* SrGa<sub>2</sub>As<sub>2</sub> (space group R-3m, no. 166): r2SCAN+rVV10 energy of formation -0.78 eV per atom
* Tl<sub>2</sub>PbHfSe<sub>4</sub> (space group C2/c, no. 15): r2SCAN+rVV10 energy of formation -0.95 eV per atom
* Ba<sub>3</sub>AlO (space group Pm-3m, no. 221): r2SCAN energy of formation -1.20 eV per atom
* ScGa<sub>35</sub>N<sub>36</sub> (space group P3m1, no. 156): r2SCANh energy of formation -0.70 eV per atom
* CaPdCu (space group Pnma, no. 62): r2SCAN energy of formation -0.42 eV per atom
* Ca<sub>24</sub>Ru<sub>5</sub>MoO<sub>36</sub> (space group P-3, no. 147): r2SCAN energy of formation -2.72 eV per atom
* SnMoO<sub>2</sub> (space group P3m1, no. 156): rev-vdW-DF2 energy of formation -1.27 eV per atom
* SrPd4Te2 (space group P42/mnm): r2SCAN energy of formation -0.70 eV per atom
* Y<sub>2</sub>IrO<sub>6</sub> (space group P2<sub>1</sub>/c, no. 14): r2SCAN+rVV10 energy of formation -2.52 eV per atom
* Ag<sub>2</sub>MgGeSe<sub>4</sub> (space group Pc, no. 7): r2SCAN+rVV10 energy of formation -0.52 eV per atom
* SrAgAs (space group P6<sub>3</sub>/mmc, no. 194): r2SCAN energy of formation -0.92 eV per atom
* ErCuPb (space group P63mc): r2SCAN energy of formation -0.49 eV per atom
* MnCo (space group P4/mmm, no. 123): r2SCAN energy of formation -0.07 eV per atom
* GdMo<sub>5</sub>O<sub>8</sub> (space group P2<sub>1</sub>/c, no. 14): r2SCAN energy of formation -2.19 eV per atom
* Cu<sub>2</sub>V<sub>6</sub>O<sub>15</sub> (space group P-1, no. 2): r2SCAN energy of formation -2.29 eV per atom
* Al7VSi8O28 (space group P1): r2SCAN energy of formation -3.10 eV per atom
* β-HgS (space group F-43m): r2SCAN+rVV10 energy of formation -0.20 eV per atom [observed: formation enthalpy -53.6 kJ/mol (metacinnabar, 298 K)]
* Cu<sub>8</sub>Be<sub>15</sub>Ga<sub>8</sub>AlTe<sub>32</sub> (space group P-4, no. 81): HSEsol energy of formation -0.42 eV per atom
* LaIrSi<sub>3</sub> (space group I4mm, no. 107): r2SCAN energy of formation -0.89 eV per atom
* Bi<sub>3</sub>AsTe<sub>6</sub> (space group R3m, no. 160): r2SCAN energy of formation -0.18 eV per atom
* Ti<sub>2</sub>IrGa<sub>3</sub> (space group P6<sub>3</sub>/mmc, no. 194): r2SCAN energy of formation -0.60 eV per atom
* RaCa<sub>2</sub>O<sub>3</sub> (space group P-3m1, no. 164): r2SCAN energy of formation -2.86 eV per atom
* ordered Sn<sub>0.5</sub>Ge<sub>0.5</sub>O<sub>2</sub> (space group Cmmm, no. 65): r2SCAN energy of formation -1.79 eV per atom
* AsPO<sub>4</sub> (space group Pnma, no. 62): r2SCAN+rVV10 energy of formation -1.92 eV per atom
* ScTi2N2 (space group P-3m1): r2SCAN+rVV10 energy of formation -1.69 eV per atom
* La<sub>8</sub>CuGa<sub>7</sub>O<sub>24</sub> (space group P-1, no. 2): HSE06 energy of formation -2.69 eV per atom
* Zr<sub>5</sub>Sb<sub>4</sub> (space group P6<sub>3</sub>/mcm, no. 193): r2SCAN+rVV10 energy of formation -0.81 eV per atom
* Ba<sub>2</sub>Sr<sub>5</sub>Ca<sub>5</sub> (space group C2/m, no. 12): r2SCAN energy of formation 0.03 eV per atom
* orthorhombic TmAlO<sub>3</sub>: r2SCAN energy of formation -3.70 eV per atom
* Pt<sub>3</sub>Te<sub>2</sub> (space group R32, no. 155): r2SCAN+rVV10 energy of formation -0.24 eV per atom
* ordered GaSb<sub>0.75</sub>As<sub>0.25</sub> (space group I-42m, no. 121): r2SCAN energy of formation -0.28 eV per atom
* NiGeO<sub>2</sub> (space group P2<sub>1</sub>, no. 4): r2SCAN+U energy of formation -1.15 eV per atom